compound & space group & case & theory & remark & result \\
\hline
tetragonal VAl₃ & I4/mmm & random distribution of vanadium vacancies, D022 structure, 6.2 per 100 lattice sites, or 25% of the V sites & DFT (PBEsol) & - & N(EF) 0.34 states/(eV atom) \\
a-SiBCN containing 8 at.% H (Si₂₈B₂₄N₅₄C₈H₁₀ cell) & - & one NH3 molecule & PBE0-D3(BJ) on r2SCAN+rVV10 geometries & not checked against measurements; the glass is a bond-switching model; for the intact gas, which may also react with the glass; in some cells counted from a lower form of the glass & E(host + gas) − E(host) − E(free gas) at the most stable site (median of 5 cells) -1.44 eV \\
InGaZnO₄ (amorphous) & - & Ga atom (bonded to 4 O; 3.20 Å from the defect) at an O vacancy holding one H (charge +1; as H on metal; the missing O was bonded to 1 Ga and 2 Zn; nearest metals Ga at 1.7 Å, Zn at 2.2 Å, Zn at 2.3 Å, Ga at 3.2 Å and Ga at 3.4 Å) & LAK on r2SCAN geometries & such values missed their lab check; a learned potential made the glass & nuclear quadrupole coupling constant C_Q of ⁷¹Ga -27.2 MHz \\
H-saturated Si(100)-2×1 (two H per dimer, one on each Si) & - & band of the antisymmetric deformation of CH3 bonded to N (mixed with the antisymmetric deformation of CH3 bonded to C; 6 modes per cell) at the reacting site after the step Si-H* + Hf(NEtMe)4 → Si-Hf(NEtMe)3* + HNEtMe, 1.2 nm² cell & DFT (PBEsol) & the product may have lower forms & intensity-weighted mean harmonic frequency 1406 cm-1 \\
α-Al2O3 & R-3c & vanadium (V, which isn't a vacancy) on Al's site, charge +2, atom: O with 1 V at 1.77 Å and 3 Al at 1.93 to 2.13 Å, 1.8 Å from the defect & HSE06 ΔSCF on r2SCAN geometries & such values missed their lab check & O 1s core-level shift relative to the perfect crystal 1.43 eV \\
GaN(0001) under +1.5% lateral strain with an adlayer of hydrogen outside the reaction site & - & reaction NH3(g) + CH3* → NH2* + CH4(g) (exchange with a surface group; the molecule's H atom bonds to the surface group's C atom, and the rest of the molecule stays on the surface) at a surface Ga atom, H on three top atoms in four, a neighbouring Ga bears H, 1.08 nm² cell & rev-vdW-DF2//r2SCAN+rVV10 & not checked against measurements & activation energy from the adsorbed state 1.45 eV; apparent activation energy (TS relative to the separated reactants) -0.27 eV; reverse reaction barrier relative to the adsorbed product state 0.27 eV \\
the Σ41 (443)[1-10] symmetric tilt grain boundary in fcc Ir & - & - & LAK + Landauer transport & the same calculation in r2SCAN missed its lab check; a lower structure may exist & Sharvin-corrected specific resistance 0.528 fΩ m²; R̄ 49.8 %; Landauer–Büttiker conductance per unit area 0.9436 ×10¹⁵ S/m² \\
aqueous-phase oxidation of In(OH)₂(H₂O)-AsH₂ (a model cluster for InAs) with Br₂ at the In-As bond & - & 3 further explicit waters, etchant at 1 mol/L, multistep oxidation & ωB97M-V/C-PCM//B3LYP-D4 & this method missed its lab check; the change with temperature is unreliable; another path, with a much lower barrier, may be taken instead; rough, as its top isn't a saddle; the metal has fewer neighbors than in many solids, so may react far more easily than its film; the metal may hold too few waters; ωB97M-V's barriers on metals are below measured ones & log10 of the pseudo-first-order Eyring rate constant per bond in s⁻¹ at 80 °C and 1 mol/L etchant 10.2 \\
single Co atom adsorbed on TiN(111) with a complete O overlayer at the bulk-continuation N sites & - & - & r2SCAN+rVV10 & an idealized termination & closest O separation at the diffusion saddle point (lowest-barrier hop) 1.91 angstrom; adatom height at the transition state of the easiest hop, relative to the clean surface's outermost atom 1.24 angstrom; Bader charge at the transition state of the lowest-barrier hop 0.92 e; size of the adatom's Hirshfeld spin moment at the activated state of the easiest hop 2.02 Bohr magnetons \\
otherwise bare Si(001)-2×1 surface with a full top layer of Ge atoms & - & reaction Sn (adatom) + Ge (top layer) → Sn (top layer) + Ge (adatom) (incorporation of an adatom), 2.36 nm² cell & HSE06-D3(BJ)//r2SCAN+rVV10 & not checked against measurements & E_incorp (negative if energetically favourable) 0.19 eV \\
Al & Fm-3m & Ru-H pair (Ru on Al's site and interstitial H), 108-site supercell, 1.72 Å apart, sharing no host neighbours, H beside 3 Al & RPBE on rescaled r2SCAN geometries & not checked against measurements; takes r2SCAN's k-mesh correction, which is too large for this functional & binding energy (positive for attraction) -0.042 eV \\
tetragonal BePd₂ & I4/mmm & r2SCAN structure & LAK & - & mean Fermi velocity vF 9.76 ×10⁵ m/s \\
gas-phase reaction Si(OEt)4 + HF → SiF(OEt)3 + EtOH & - & - & PBE0-D3(BJ) & not checked against measurements; the barrier from the reactants' complex may be much higher & ΔH^‡ at 298 K for one step, referenced to isolated reactants 48.9 kJ/mol; activation entropy ΔS‡ at 298 K and 1 bar, elementary step, referenced to the isolated reactants -149 J/(mol K) \\
an adlayer of atomic H on Si-terminated Mo3Si(110) & - & 1.35 nm² cell & rev-vdW-DF2 & lies above a mixture of thinner and denser layers in rev-vdW-DF2 & WF at 11.8 per nm² 4.84 eV; q_Bader per adsorbate (average, 11.8 nm⁻²) -0.41 e \\
Si–C bond cleavage by aqueous F⁻ in the low-k organosilicate cluster model Si(CH₃)₂(OH)-CH₃ & - & 3 further explicit waters, etchant at 1 mol/L, direct path with no adduct & LC-ωPBE-D3(BJ)/SMD//B3LYP-D4 & this method missed its lab check; the change with temperature is unreliable & log10 of the pseudo-first-order Eyring rate constant per bond in s⁻¹ at 80 °C and 1 mol/L etchant -16.2 \\
tetragonal Be₁₂Pd & I4/mmm & r2SCAN structure & PBEsol + Boltzmann transport with a constant mean free path & the same calculation in r2SCAN missed its lab check & single-band carrier concentration at 295 K from the absolute value of the mean RH 1.92 ×10²² cm⁻³; carrier Hall mobility normalised to a mean free path of 1 nm at 295 K 1.57 cm2/V·s \\
CH3CHO adsorbed on Co(0001) & - & - & RPBE//rev-vdW-DF2 & the same calculation in rev-vdW-DF2 missed its lab check & adsorption energy ΔE_ads (exothermic negative) 0.06 eV; formation energy relative to CH₄(g), H₂O(g) and H₂(g) 2.76 eV \\
wurtzite ZnO & P63mc & vacancy of O, charge +1, spin 1/2, about C3v symmetry, nucleus: O with 4 Zn at 1.92 to 2.01 Å, 3.25 Å from the atom with the most spin, mean of 9 alike & r2SCAN on HSE06 geometries & this charge is never the stable one & e²qQ/h for ¹⁷O -0.86 MHz; Voronoi spin population of the atom 0.025 electrons \\
dissociation step *CH₃C(C)CHC(CH₃)CO → *CH₃C(C)CHCCH₃ + *CO on the (0001) facet of Ru & - & - & harmonic transition-state theory on rev-vdW-DF2 & this method missed its lab check on barriers & log10 of the forward rate constant in s⁻¹ at 200 °C 3.0; log10 of the forward rate constant in s⁻¹ at 300 °C 4.8; log10 of the forward rate constant in s⁻¹ at 400 °C 6.2; lg(k_rev/s⁻¹) at 300 °C, site-normalised, unit coverages 1.0 \\
non-resonant production of the fragment ion pair W⁺ + OH⁻ by electron impact on gaseous W(OH) & - & - & PBE0-D3(BJ)//ωB97X-D3(BJ) & not checked against measurements; a ground state's spin is unsure & thermodynamic threshold energy at 0 K 10.31 eV \\
manganese cluster (n = 6) on a bare AlN(101̄0) substrate & - & lowest flat-lying form & r2SCAN+rVV10 & - & min. d(Mn–Mn), intracluster 2.64 angstrom; d_min(N_surf) 1.99 angstrom; sum of the Bader charges of the cluster atoms 1.41 e; ms of the cluster (Hirshfeld, net) 17.7 Bohr magnetons; binding energy of the cluster to the surface, relative to the free cluster in the same frozen geometry (positive if bound) 10.22 eV \\
gaseous PbS2 & - & name: lead disulfide & ωB97M-V//ωB97X-D3(BJ) & - & S 3p weight in the hole orbital created by vertical ionization 97 %; r_rms (ionized orbital, vertical ionization) 2.4 angstrom \\
wurtzite Al₀.₇₅Sc₀.₂₅N with hafnium substituted on 6.25% of cation sites and a compensating cation-vacancy concentration of 2.08% of cation sites & - & stress-free, one quasi-random Al32Sc12Hf3N48 cell & r2SCAN+rVV10 & - & clamped static relative permittivity perpendicular to the c axis 9.45; static dielectric tensor component ε33 at fixed strain 14.90 \\
wurtzite AlN co-doped with Zn (16.7% of cation sites) and Si (16.7% of cation sites) & - & stress-free, one quasi-random Al32Zn8Si8N48 cell & r2SCAN+rVV10 & - & piezoelectrically stiffened longitudinal sound velocity along the c axis 10.33 km/s \\
the reaction CH2C(O)CHN(CH2)CH2O* → CH2N(CH2)CHC(CH2)O* + O* on Cu(111) & - & - & optB88-vdW//rev-vdW-DF2 & the same calculation in rev-vdW-DF2 missed its lab check & ETS − EIS, with the adsorbed reactant as initial state 0.62 eV \\
the gas-phase dissociative ionization e⁻ + CH2FI → CH2F⁺ + I + 2 e⁻ & - & - & CCSD(T)//ωB97X-D3(BJ) & - & thermodynamic threshold energy at 0 K 11.21 eV \\
cubic NiSi₂ & Fm3̄m & freestanding 1.24 nm (111) film, 12 atomic layers, both faces Si-terminated and cut 0.78 Å above the next Ni layer & RPBE on rescaled r2SCAN geometries & - & N(EF) 0.387 states/(eV atom) \\
amorphous MoO₃ with 4.1 × 10¹⁴ OH/cm² (model of Mo native oxide) & - & reaction O-H* + MoO2Cl2 → O-MoOCl2(OH)*, 1.46 nm² cell, gas at 10 Pa & transition-state theory on r2SCAN+rVV10 & this method missed its lab check on sticking probabilities; an approximate top, which may be no true saddle; one patch of a glass that a learned potential made; the product can fall back, so it assumes a further step that takes 1 s; with estimated vibrations & lg(r_net / s⁻¹) per site, competing pathways excluded, T = 150 °C -9.3; lg(r_net / s⁻¹) per site, competing pathways excluded, T = 250 °C -10.1; lg(r_net / s⁻¹) per site, competing pathways excluded, T = 350 °C -10.7; lg(r_net / s⁻¹) per site, competing pathways excluded, T = 450 °C -11.0 \\
gaseous bis(trimethylsilyl)selenium (Se(SiMe3)2) & - & Se atom (bonded to 2 Si), isolated molecule & r2SCAN ΔSCF on r2SCAN+rVV10 geometries & its lab check passed, but lacked some of these elements; its calibration, in a metal, may not carry over & Se 3d5/2 photoelectron peak position on a vacuum-referenced binding-energy scale calibrated with one experimental line 59.88 eV \\
transition state for the abstraction channel leading to SiH₂(CH₂)(CH₃) + H₂O in the gas-phase reaction of SiH₂(CH₃)₂ with OH & - & doublet path & ωB97X-D3(BJ) & - & length of the breaking C–H bond 1.20 angstrom; C–H Mayer BO (bond being broken) 0.69; distance between the O and H atoms of the bond being made 1.35 angstrom; Mayer bond order of the forming O-H bond 0.35 \\
wurtzite GaN co-doped with Ca (25% of cation sites) and Ti (25% of cation sites) & - & stress-free, one quasi-random Ga24Ca12Ti12N48 cell & DFT (PBEsol) & not checked against measurements & piezoelectrically stiffened longitudinal sound velocity along the c axis 6.60 km/s \\
Si–N bond cleavage in Si(NH₂)₂F-NHSiH₃ (silicon nitride cluster model) via acid hydrolysis with aqueous H₃O⁺ & - & 3 further explicit waters, etchant at 1 mol/L, associative path & DLPNO-CCSD(T)/CBS//B3LYP-D4 plus ωB97M-V/SMD solvation & this method missed its lab check; in ωB97M-V/SMD it lies below a neighboring minimum, so is no barrier from that side & Gibbs free energy of TS3 (2 H transfers) relative to the separated reactants at 25 °C -12.9 kJ/mol \\